Computed values

With ωB97M-V//ωB97X-D3(BJ), we obtain for H⁻ production by DEA to gas-phase HfH₂ with HfH as the neutral fragment (remark: not checked against measurements; spin-contaminated) a thermochemical threshold E_th(0 K) of 2.13 eV.
Calculations on neutral loss of OH on electron ionization of gaseous AcOH (products: CH₃CO⁺ + OH + 2 e⁻) (parent molecule: acetic acid) with CCSD(T)//ωB97X-D3(BJ) yield a thermochemical threshold E_th(0 K) of 11.56 eV.
With r²SCAN-D4//ωB97X-D3(BJ), we obtain for the gas-phase dissociative electron attachment e⁻ + InH2(tBu) → InH2 + tBu⁻ (remark: not checked against measurements) a thermochemical threshold E_th(0 K) of 2.11 eV.
With ωB97M-V//ωB97X-D3(BJ), we obtain for the electron-induced dipolar dissociation of gaseous HNO₃ into NO₃⁻ and H⁺ (parent molecule: nitric acid) (remark: not checked against measurements) a thermochemical threshold E_th(0 K) of 13.84 eV.
Calculations on the formation of the Sr(OH)⁺/OH⁻ ion pair in electron collisions with free Sr(OH)₂ molecules with ωB97M-V//ωB97X-D3(BJ) (remark: not checked against measurements) yield a thermochemical threshold E_th(0 K) of 7.80 eV.
With CCSD(T)//ωB97X-D3(BJ), we obtain for the gas-phase dissociative ionization e⁻ + HfCpBr → HfBr + Cp⁺ + 2 e⁻ (remark: not checked against measurements; a ground state's spin is unsure) a thermochemical threshold E_th(0 K) of 13.03 eV.
With PBE0-D3(BJ)//ωB97X-D3(BJ), we obtain for the gas-phase ion-pair formation e⁻ + GeH2(NMe3) → GeH(NMe3)⁺ + H⁻ + e⁻ (remark: not checked against measurements) a thermochemical threshold E_th(0 K) of 8.33 eV.
With ωB97M-V//ωB97X-D3(BJ), we obtain for dissociative electron attachment to gas-phase SiH₂Cl yielding SiH₂⁻ + Cl (remark: not checked against measurements) a thermochemical threshold E_th(0 K) of 2.62 eV.
With ωB97M-V//ωB97X-D3(BJ), we obtain for the gas-phase dissociative ionization e⁻ + Hf(SiMe3)(OMe)3 → Hf(OMe)3⁺ + SiMe3 + 2 e⁻ (remark: not checked against measurements) a thermochemical threshold E_th(0 K) of 8.81 eV.
Calculations on the gas-phase ion-pair formation e⁻ + PMe2(SMe) → PMe(SMe)⁺ + CH3⁻ + e⁻ with CCSD(T)//ωB97X-D3(BJ) (remark: not checked against measurements) yield a thermochemical threshold E_th(0 K) of 9.94 eV.
Calculations on the gas-phase dissociative ionization e⁻ + MgH(OMe) → Mg(OMe)⁺ + H + 2 e⁻ with ωB97M-V//ωB97X-D3(BJ) (remark: not checked against measurements) yield a thermochemical threshold E_th(0 K) of 10.36 eV.
Calculations on the gas-phase dissociative electron attachment e⁻ + Cu(acac)(NCMe) → Cu(NCMe) + acac⁻ (NCMe: acetonitrile, acac: acetylacetonato) with PBE0-D3(BJ)//ωB97X-D3(BJ) (remark: not checked against measurements) yield a thermochemical threshold E_th(0 K) of 1.39 eV.
Calculations on dissociative electron attachment to gas-phase MnBr(CO) producing MnBr⁻ and CO with CCSD(T)//ωB97X-D3(BJ) (remark: not checked against measurements; spin-contaminated) yield a thermochemical threshold E_th(0 K) of -1.11 eV.
With r²SCAN-D4//ωB97X-D3(BJ), we obtain for the formation of the SiF(OH)⁺/OH⁻ ion pair in electron collisions with free SiF(OH)₂ molecules (remark: not checked against measurements) a thermochemical threshold E_th(0 K) of 11.56 eV.
Calculations on the gas-phase dissociative ionization e⁻ + MoO2(NEtMe) → MoO(NEtMe)⁺ + O + 2 e⁻ with PBE0-D3(BJ)//ωB97X-D3(BJ) (remark: not checked against measurements) yield a thermochemical threshold E_th(0 K) of 13.52 eV.
With PBE0-D3(BJ)//ωB97X-D3(BJ), we obtain for the gas-phase dissociative electron attachment e⁻ + BH2(NEt2) → BH(NEt2) + H⁻ (remark: not checked against measurements) a thermochemical threshold E_th(0 K) of 3.75 eV.